When the reaction Ir(EtCp)(chd)* → Ir(cyclo[CH2CHCHCHCHCH])(EtCp)* + H* on Ir(100) (chd: 1,3-cyclohexadiene) is calculated with rev-vdW-DF2, the stretched C-H bond length in the TS geometry (bond breaking) is 1.45 Å, the abs(ν$_{imag}$) at the TS, rigid slab is 759 cm^-1, the net Bader charge of the adsorbate at the transition state is 0.24 e and the change in forward activation energy on including zero-point energy is -0.14 eV. When CH$_{3}$CH$_{2}$I* → CH$_{3}$CHI* + H* on Rh(111) precovered with 5.0 I/nm² (supercell area of 1.01 nm²) is calculated with rev-vdW-DF2, the stretched C-H bond length in the TS geometry (bond breaking) is 1.44 Å, the abs(ν$_{imag}$) at the TS, rigid slab is 703 cm^-1, the net Bader charge of the adsorbate at the transition state is 0.08 e and the change in forward activation energy on including zero-point energy is -0.16 eV.